First-principles data

Q: What does diffusion Monte Carlo on cohesion (with LDA's fixed nodes) give for orthorhombic Li4SbN3 (space group Ibca)?
A: The cohesive energy E_coh from diffusion quantum Monte Carlo is 3.44 eV atom⁻¹.

Q: What does diffusion Monte Carlo on cohesion (with LDA's fixed nodes) give for monoclinic BAsO4 (space group Cc)?
A: The cohesive energy E_coh from diffusion quantum Monte Carlo is 5.24 eV atom⁻¹.

Task: estimate the diffusion Monte Carlo on cohesion (with LDA's fixed nodes) result for monoclinic Te2Br (space group C2/m).
Answer: cohesive energy E_coh from diffusion quantum Monte Carlo 2.13 eV atom⁻¹

Q: What does diffusion Monte Carlo on cohesion (with LDA's fixed nodes) give for monoclinic Se4Br2 (space group C2)?
A: The cohesive energy E_coh from diffusion quantum Monte Carlo is 2.10 eV atom⁻¹.

Task: estimate the diffusion Monte Carlo on cohesion (with LDA's fixed nodes) result for C2N2Se2 (space group P212121).
Answer: cohesive energy E_coh from diffusion quantum Monte Carlo 4.40 eV atom⁻¹

Task: estimate the diffusion Monte Carlo on cohesion (with LDA's fixed nodes) result for tetragonal BaI2 (space group P42/mnm).
Answer: cohesive energy E_coh from diffusion quantum Monte Carlo 3.62 eV atom⁻¹
When BaI2 (Pnma) is measured, the cohesive energy is 236.3 kcal/mol, or 3.416 eV per atom.

Q: What does diffusion Monte Carlo on cohesion (with LDA's fixed nodes) give for Y2Zr2O2N2I3F (space group P21/m)?
A: The cohesive energy E_coh from diffusion quantum Monte Carlo is 6.03 eV atom⁻¹.

Q: What does diffusion Monte Carlo on cohesion (with LDA's fixed nodes) give for CsCN (space group R3m)?
A: The cohesive energy E_coh from diffusion quantum Monte Carlo is 4.80 eV atom⁻¹.

Task: estimate the diffusion Monte Carlo on cohesion (with LDA's fixed nodes) result for trigonal ScBe2CN (space group P3m1).
Answer: cohesive energy E_coh from diffusion quantum Monte Carlo 5.55 eV atom⁻¹

Q: What does diffusion Monte Carlo on cohesion (with LDA's fixed nodes) give for Be3SiB2 (space group P31)?
A: The cohesive energy E_coh from diffusion quantum Monte Carlo is 4.43 eV atom⁻¹.

Task: estimate the diffusion Monte Carlo on cohesion (with LDA's fixed nodes) result for rhombohedral Ca3SbP (space group R3c).
Answer: cohesive energy E_coh from diffusion quantum Monte Carlo 3.48 eV atom⁻¹

Q: What does diffusion Monte Carlo on cohesion (with LDA's fixed nodes) give for orthorhombic K4BeP2 (space group Fdd2)?
A: The cohesive energy E_coh from diffusion quantum Monte Carlo is 2.42 eV atom⁻¹.

Q: What does diffusion Monte Carlo on cohesion (with LDA's fixed nodes) give for rutile-type CaCl2?
A: The cohesive energy E_coh from diffusion quantum Monte Carlo is 4.32 eV atom⁻¹.
In the lab, CaCl2 (Pnnm) shows a cohesive energy of 4.23 eV per atom.

Q: What does diffusion Monte Carlo on cohesion (with LDA's fixed nodes) give for tetragonal ScKr2F7 (space group P4mm)?
A: The cohesive energy E_coh from diffusion quantum Monte Carlo is 2.57 eV atom⁻¹.

Task: estimate the diffusion Monte Carlo on cohesion (with LDA's fixed nodes) result for monoclinic Cs3SiTe3 (space group C2/m).
Answer: cohesive energy E_coh from diffusion quantum Monte Carlo 3.09 eV atom⁻¹

Task: estimate the diffusion Monte Carlo on cohesion (with LDA's fixed nodes) result for hexagonal Al3BC3 (space group P63/mmc).
Answer: cohesive energy E_coh from diffusion quantum Monte Carlo 5.86 eV atom⁻¹

Task: estimate the diffusion Monte Carlo on cohesion (with LDA's fixed nodes) result for T2-MgAl2C2 (space group P-3m1).
Answer: cohesive energy E_coh from diffusion quantum Monte Carlo 4.92 eV atom⁻¹

Q: What does diffusion Monte Carlo on cohesion (with LDA's fixed nodes) give for tetragonal LiAsN2 (space group I-42d)?
A: The cohesive energy E_coh from diffusion quantum Monte Carlo is 3.89 eV atom⁻¹.

Task: estimate the diffusion Monte Carlo on cohesion (with LDA's fixed nodes) result for chalcopyrite BeSiAs2.
Answer: cohesive energy E_coh from diffusion quantum Monte Carlo 3.76 eV atom⁻¹

Task: estimate the diffusion Monte Carlo on cohesion (with LDA's fixed nodes) result for CaSc2O4 (space group Fd-3m).
Answer: cohesive energy E_coh from diffusion quantum Monte Carlo 6.63 eV atom⁻¹

Task: estimate the diffusion Monte Carlo on cohesion (with LDA's fixed nodes) result for KNaBaMgI6 (space group Cc).
Answer: cohesive energy E_coh from diffusion quantum Monte Carlo 2.98 eV atom⁻¹

Q: What does diffusion Monte Carlo on cohesion (with LDA's fixed nodes) give for tetragonal ordered Cs2Te0.5S0.5 (space group P4/mmm)?
A: The cohesive energy E_coh from diffusion quantum Monte Carlo is 2.64 eV atom⁻¹.

Q: What does diffusion Monte Carlo on cohesion (with LDA's fixed nodes) give for hexagonal Be3SiS5 (space group P63mc)?
A: The cohesive energy E_coh from diffusion quantum Monte Carlo is 4.11 eV atom⁻¹.

Q: What does diffusion Monte Carlo on cohesion (with LDA's fixed nodes) give for rhombohedral PbZrO3 (space group R3c)?
A: The cohesive energy E_coh from diffusion quantum Monte Carlo is 6.16 eV atom⁻¹.